Calculated properties

Compound	Space group	Method	Shear modulus G [GPa]	Young's modulus [GPa]
Be(NO3)F	P212121	r2SCAN+rVV10	9	22
Nb4VN5	P63/mmc	r2SCAN	210	517
ThFe2AlC	Cmcm	r2SCAN	64	164
MnFe3O2(PO4)2	C2	r2SCAN+U	69	180
AgZn2(PO4)2	I4cm	r2SCAN	25	68
Ti4CrFeC4H2	P4mm	r2SCAN	122	296
CuScSnS3	Cmc2_1	r2SCAN+rVV10	35	84
Fe7Al8	P4/mmm	r2SCAN	71	174
Mo6Co5Si7	Ama2	r2SCAN	154.3	389
Mn7Al19	P-3m1	r2SCAN	71	172
ThMn4C4	I4/m	r2SCAN	104	259
ScHfPt6	P4/mmm	r2SCAN	106	276
BaCdSe2	Pnma	r2SCAN+rVV10	21	53
ReB2-type MnB2	P63/mmc	r2SCAN	239	549
TaOI2Br	Cm	r2SCAN+rVV10	16	39
NbWFe4	P6_3mc	PBEsol	132	340